Calculations on aqueous-phase rupture of the Si–O linkage by the HF2⁻ ion in tin silicate modeled as the cluster SiF3-OSn(OH)3 (extra explicit H2O: 3, etchant: 1 M, path: second alternative to the lowest found, mechanism: associative) with ωB97M-V/C-PCM//B3LYP-D4 (remark: this method missed its lab check; the metal has fewer neighbors than in many solids, so may react far more easily than its film; the metal may hold too few waters; forms with a further bridge, which can be much lower, were left out) yield a largest free energy barrier at 25 °C measured from the reactants or any preceding minimum of 45.8 kJ/mol. With RPBE at r²SCAN's lattice, we obtain for the scandium-nitrogen pair (Sc_Zr–N_O) in monoclinic ZrO2 (charge +4, at a 3-fold site of O, C1 symmetry, local vibrational mode: the highest of 2) (remark: its lab check passed, but had no case like this; the structure may be metastable in r2SCAN) a harmonic mode frequency ω (72-site supercell, Brillouin zone sampled at one point) of 963 cm^-1. With r²SCAN+rVV10 on rev-vdW-DF2 geometries, we obtain for an ordered monolayer of the amine C4H11N (R-NH2 → RNH2*, R = butyl) on adsorbate-free Pd(111) surface (remark: not checked against measurements; r2SCAN+rVV10's magnetism here may be an artefact; a small difference, which magnifies errors) an energy change per molecule added on taking the packing density from 3.81 to 4.36 per nm² (negative if energy is released) of -0.6 eV and an energy change per molecule added on taking the packing density from 4.36 to 5.09 per nm² (negative if energy is released) of -0.8 eV. With r²SCAN+rVV10//rev-vdW-DF2, we obtain for cyclo-[C(CHCH3)CHCHCHCH] on Al-terminated Ni2Al3(10-11) (remark: the same calculation in rev-vdW-DF2 missed its lab check on binding energies) a G_ads (harmonic), 10 Pa, 200 °C of -1.68 eV, a G_ads (harmonic), 10 Pa, 300 °C of -1.39 eV and a G_ads (harmonic), 10 Pa, 400 °C of -1.10 eV. With rev-vdW-DF2, we obtain for the reaction NH3* + F* → NH2* + HF* on Ru(0001) precovered with 13.8 O per nm² (1.02 nm² cell) (remark: not checked against measurements; the layer rearranges into a higher form than its reference, and a lower one may exist) a reaction energy at infinite separation of the adsorbed species of -0.29 eV. Calculations on the Si-for-C substitution in the near-interface region of the SiO2/4H-SiC(11-20) stack (on the 4H-SiC side, 2.0 Å from interface 1, site with 4 Si nearest neighbors) with HSE06 hybrid DFT (remark: one site in one model; one charge is only metastable; includes a wider rearrangement of the stack; this method missed its lab check; includes rebonding) yield an optical charge-transition level from charge -1 to 0, relative to the 4H-SiC VBM of 2.25 eV, an ionic relaxation energy in charge state 0 after a vertical transition from charge state -1 of 1.01 eV and a configuration coordinate displacement ΔQ for the 0/-1 transition of 2.5 amu^½ Å. With HSE06 on r²SCAN+rVV10 geometries, we obtain for planar-constrained hexagonal h-ZnO with 25% of the cations replaced by Be (εxx = εyy = +1% referred to the wurtzite phase's (0001) plane, one SQS realization, Zn36Be12O48) (remark: this method missed its lab check) a calculated band gap (counting any defect levels) of 3.52 eV. Calculations on the reaction Co(EtCp)2* → Co(cyclo[C(CHCH3)CHCHCHCH])(EtCp)* + H* on Si-terminated CoSi2(111) precovered with 5.4 Cl per nm² (1.49 nm² cell) with optB88-vdW//rev-vdW-DF2 (remark: the same calculation in rev-vdW-DF2 missed its lab check on clean surfaces' barriers) yield an ETS relative to the gas-phase reactant of -1.83 eV and a ΔEa,app (covered − clean), with gas-phase reference states of -1.26 eV. Calculations on the copper-tin pair (Cu_i–Sn_Hf) in m-HfO2 (charge state +1) with r2SCAN meta-GGA yield an atoms-in-molecules (AIM) charge of one oxygen atom 1.7 Å from the defect's center of -1.32 e, an average Bader charge of 2 O atoms 1.9 Å from the defect center of -1.30 e, an atoms-in-molecules (AIM) charge of one oxygen atom 2.3 Å from the defect's center of -1.34 e, an average Bader charge of 2 O atoms 2.9 Å from the defect center of -1.29 e, an atoms-in-molecules (AIM) charge of one oxygen atom 3.0 Å from the defect's center of -1.34 e and an atoms-in-molecules (AIM) charge of one hafnium atom 3.0 Å from the defect's center of 2.64 e. Calculations on an ordered alloy with nitrogen at a site fraction x = 1/16 on the silicon sublattice of Si (space group #227) (charge-neutral Si15N cell with R3m symmetry) with r2SCAN meta-GGA (remark: good to about 1 Å³) yield a misfit volume per N solute atom with respect to the pure host of -16.5 Å3. With RPBE//rev-vdW-DF2, we obtain for the reaction HF* → F* + H* on Al-terminated Al3Ta(110) precovered with 17.2 F per nm² (1.4 nm² cell) (remark: not checked against measurements; the surface itself rearranges; the layer rearranges into a lower form than its reference; the layer has a lower arrangement that the search missed; may include a further rebuilding of the surface; the layer is metastable) a reaction energy at infinite separation of the adsorbed species of -0.70 eV. Calculations on an ordered monolayer of the phosphonic acid C18H39O3P (R-PO(OH)2 → RPO3H* + H*, R = octadecyl, H* on a surface anion) on unfunctionalized RuO2(110) (grafting density 2.55 molecules/nm², 1 per simulation cell) with optB88-vdW on rev-vdW-DF2 geometries (remark: not checked against measurements; r2SCAN+rVV10's magnetism here may be an artefact; without spin, though the layer may be magnetic) yield a monolayer formation energy per molecule from the uncoated substrate and the vapor (negative values favorable) of -5.69 eV. With r²SCAN ΔSCF on r²SCAN+rVV10 geometries, we obtain for an O atom (bonded to C, and to La of the surface; accepting an H bond from O) of intact adsorbed acetylacetone (enol) on hydroxylated (0001) surface of hexagonal La2O3 with 10.0 OH groups per nm² (θ = 0.83 nm⁻²) (remark: not checked against measurements; one of several forms of this termination; the surface is metastable, as it has a lower form; at best metastable, as a reacted form is lower; a bond of the surface opens) an initial-state part of the O 1s shift (relative to O bonded to C in gaseous Hacac) of -1.47 eV. With HSE06 hybrid DFT, we obtain for the hydrogen-tantalum pair (H_i–Ta_Hf) in ordered Hf0.5Zr0.5O2 (space group #7) (atomically ordered alloy, global-minimum geometry for each charge state q) (remark: the supercell may bias an open shell's anisotropy; a charge isn't stable at this strain; not checked against measurements) an ε(0/-1) − E_VBM at +2% biaxial (001) strain of 4.826 eV. With r²SCAN molecular dynamics, we obtain for the recoil ejection of SiCl2 from the surface of reconstructed NH2- and NH-terminated amorphous Si3N4 surface with 6.9 HCl/nm² added (SiCl2 launched as a whole with 28.07 eV along the outward normal, its Si having 2 bonds to surface N and lying 4.09 Å below the outermost atom, 1.16 nm² surface cell, T = 0 K, single trajectory) (remark: a learned potential made the glass) a ΔPE at 7.3 fs of 1.91 eV, a ΔPE at 14.65 fs of 4.62 eV, a ΔPE at 22.08 fs of 7.05 eV, a ΔPE at 31.04 fs of 9.43 eV, a ΔPE at 40.45 fs of 11.07 eV and a ΔPE at 50.54 fs of 12.48 eV. Calculations on bromine transfer from adsorbed SiBr2Cl to the Si-terminated HfSi(210) surface (b < c < a setting) to form adsorbed SiBrCl with rev-vdW-DF2 yield a length of the breaking Si-Br bond in the transition state of 3.01 angstrom, an absolute value of the transition-state imaginary frequency, frozen slab of 73 cm^-1, a net QTAIM charge on the adsorbate in the transition state of -0.89 e and a ZPE correction to the forward barrier of -0.01 eV. With ωB97M-V/SMD//B3LYP-D4, we obtain for the aqueous-phase reaction of HF2⁻/NH4⁺ with the low-k OSG model cluster Si(OSiH3)2(CH3)–OSiH3 that breaks the Si–O bond (3 additional explicit water molecules, 1 M preassociated etchant, associative pathway) (remark: this method missed its lab check) a gas-phase electronic term ΔE‡_gas of the Gibbs energy of activation at 25 °C of -13.3 kJ/mol, an implicit-solvent correction to the activation free energy at 25 °C of 5.7 kJ/mol, a ZPE contribution to ΔG‡ at 25 °C of 10.7 kJ/mol, a thermal enthalpy correction to ΔG‡ (excluding ZPE) at 25 °C of -2.4 kJ/mol and a ΔG‡ − ΔH‡ at 25 °C (entropic term, −TΔS‡) of 62.2 kJ/mol. With ωB97M-V//r²SCAN+rVV10, we obtain for the reaction Y* + 3 HCl(g) + CH3CN(g) → Y vacancy holding 3 H + YCl3(CH3CN)(g) at a top Y atom (originally bonded to 5 O) on bare bixbyite Y2O3(111) surface (1.94 nm² surface cell) (remark: not checked against measurements) a ΔE_rxn per atom removed (overall reaction) of -1.41 eV. Calculations on a perovskite BaTiO3 supercell of 8 formula units with 1 Ti replaced by Mg and another 1 by W (Cm symmetry, lowest in energy of the configurations tested, zero-stress cell, axes apc ≤ bpc ≤ cpc, single domain at constant strain and 0 K) with DFT-LDA (remark: the same calculation in r2SCAN+rVV10 missed its lab check; the cell is polar, so this may be a frozen ferroelectric's response) yield a lowest eigenvalue of ε(0) of 57.2, an intermediate principal static relative permittivity of 116 and a largest principal static dielectric constant of 127. With RPBE on rescaled r²SCAN geometries, we obtain for an interstitial sulfur atom (S_i) in AlTiN2 (space group #141) (kick-out configuration with S on the N site, in equilibrium with 1 bar H2S and 1 bar H2, provided no compound precipitates) (remark: not checked against measurements; the small cell strains the interstitial, raising its energy) a log10 of the sulfur solubility (atoms per host atom) at 100 °C of -85.1, a log10 of the sulfur solubility (atoms per host atom) at 400 °C of -48.4 and a log10 of the sulfur solubility (atoms per host atom) at 800 °C of -31.3. Calculations on perovskite-phase BaTiO3 with Sr occupying 4 of the Ba sites and Hf occupying 4 of the Ti sites in 8 formula units (single SQS, zero stress, space group P1, pseudocubic axes with a ≤ b ≤ c) with DFT-LDA (remark: not checked against measurements) yield an a-axis lattice constant of 3.986 angstrom, a unit-cell dimension b of 4.005 angstrom, a c-axis length of 4.009 angstrom, a V/f.u. of 64.01 Å3, an average inter-octahedral bond angle at the shared anions of 167.5 degrees and a maximum deviation of the cell angles from 90° of 0.2 degrees. Calculations on a perovskite (SrZrO3)_8 cell with 1 O missing and Mg occupying 1 of the Zr positions (most favorable arrangement found, cell and ions relaxed, space group P1, referred to pseudo-cubic axes a ≤ b ≤ c) with PBEsol on r²SCAN+rVV10 geometries (remark: not checked against measurements) yield a mean Z*aa(Mg) of 1.80 e, a mean Mg BEC along b of 2.52 e, a mean cc component of the Born effective charge tensor of Mg of 2.54 e, a mean Z*aa(O) of -2.63 e, a mean O BEC along b of -2.68 e and a mean cc component of the Born effective charge tensor of O of -2.69 e. Calculations on O-precovered Ir(111) (9.7 O per nm²) with adsorbed CH3 (surface cell area 1.03 nm²) with optB88-vdW//rev-vdW-DF2 (remark: the same calculation in rev-vdW-DF2 missed its lab check on clean surfaces; the layer rearranges into a higher form than its reference, and a lower one may exist; the search may have missed a lower arrangement of the layer) yield an energy of adsorption (negative = exothermic) of -1.86 eV and a coverage-induced change in adsorption energy from the clean surface (positive if weaker) of 0.34 eV. Calculations on the reaction AlH(CH3)2* → Al(CH3)2* + H* on Al-terminated γ-TiAl(110) precovered with 17.5 F per nm² (surface cell area 1.37 nm²) with RPBE//rev-vdW-DF2 (remark: this method puts whole depositions too far uphill; the surface itself rearranges; an adsorbed state may be short-lived; it may split as it lands; the layer has a lower arrangement that the search missed; the search may have missed a lower arrangement of the layer; may include a further rebuilding of the surface) yield a reaction energy at infinite separation of the adsorbed species of -0.89 eV. With r2SCAN meta-GGA, we obtain for the ruthenium-containing Σ = 5 (001) twist boundary in face-centred cubic Rh (solute concentration per unit boundary area: 1.38 nm⁻²) (remark: this method missed its lab check) a minimum segregation energy over all sites, relative to the most stable bulk Rh site (negative if bound) of -0.07 eV. Calculations on the reaction Mg* + 2 F* + C2H6(g) → Mg vacancy + MgF(C2H5)(g) + HF(g) at a top Mg atom (originally bonded to 5 F) on MgF2(110) (1.58 nm² cell) with rev-vdW-DF2//r²SCAN+rVV10 (remark: r2SCAN+rVV10 missed its lab check on which materials etch) yield a ΔE_rxn per atom removed (overall reaction) of 7.53 eV. With r²SCAN+rVV10 on r²SCAN geometries, we obtain for an added Be atom in organosilicate glass (SiCOH), methyl-to-silicon ratio 2:3 (net charge 0, mean of the cells) (remark: not checked against measurements; the glass is a bond-switching model; charge or spin leaves the guest in some cells; a lower path may be missing) an effective migration barrier over 10 Å, measured from the lowest site of 3.36 eV. Calculations on the gas-phase dissociation MnCp(CO)(OH2) → MnCp(OH2) + CO with r²SCAN-D4//ωB97X-D3(BJ) (remark: not checked against measurements; a ground state's spin is unsure) yield a BDE at 0 K of 1.49 eV. With rev-vdW-DF2 on r²SCAN+rVV10 geometries, we obtain for the reaction Si-O + H2S → Si-SH + H-O of one molecule with one Si-O bond in amorphous SiO2 with one OH group per six Si atoms (Si36O75H6 model) (for one 1.61 Å Si–O bond selected for low product energy, attacked Si coordinated by 4 O, leaving O by 2 Si, Si–O–Si angle 141°) (remark: barely checked against measurements; the glass is a bond-switching model; probably about 0.2 eV too low, to judge by coupled cluster on molecules) a TS energy (relative to the isolated molecule and bare glass) of 1.29 eV and an energy barrier relative to the most stable pre-reaction complex at the bond of 1.50 eV. Calculations on a phosphorus atom occupying an oxygen lattice site (P_O) in β-Ga2O3 (3-fold Ga-coordinated O site, mean distance 1.91 Å, total magnetic moment 0 μB for q = +1 and 1 μB for q = 0, metastable configuration for q = +1) with HSE06 + one-dimensional multiphonon theory (remark: a lower electronic state was found; one charge is never the lowest (negative U); one vibration describes it poorly; from an extrapolated curve; other routes probably dominate; such values missed their lab check badly, and real capture can be far faster) yield a σn(T = 300 K) for direct multiphonon capture of an electron at a defect of charge +1 of 1e-20 cm², a σn(T = 150 K) for direct multiphonon capture of an electron at a defect of charge +1 of 3.2e-24 cm², a σn(T = 450 K) for direct multiphonon capture of an electron at a defect of charge +1 of 2.8e-19 cm², a direct multiphonon electron capture coefficient at 300 K for the defect in charge state +1 of 2.2e-13 cm³/s and a thermal activation energy of σn near 300 K, electron capture at q = +1 of 0.25 eV. Calculations on calcium hopping between interstitial positions in AlAs (path: the lowest for long-range travel, charge +2) with r2SCAN meta-GGA (remark: not checked against measurements) yield an Em(ΔV/V0 = -1.5%, hydrostatic strain) of 1.551 eV, an Em(ΔV/V0 = +1.5%, hydrostatic strain) of 1.451 eV, a lowest migration barrier over all orientations under -2% biaxial strain in the (001) plane of 1.558 eV, a lowest migration barrier over all orientations under +2% biaxial strain in the (001) plane of 1.419 eV, a minimum hopping barrier among orientations at ε = -1% under uniaxial stress σ ∥ [110] of 1.469 eV and a minimum hopping barrier among orientations at ε = +1% under uniaxial stress σ ∥ [110] of 1.436 eV. Calculations on a missing Si atom close to the Si2N2O/Si(001) heterointerface (in the silicon, 3.5 Å away from interface 1) with TASK (remark: one site in one model; a nearby site is lower; a lower state of another sort isn't counted; a broken-symmetry spin state; the same calculation in HSE06 missed its lab check) yield a Fermi energy relative to the Si VBM at which charge states 0 and -1 are equally stable of 0.50 eV and a Fermi energy relative to the Si VBM at which charge states -1 and -2 are equally stable of 0.91 eV.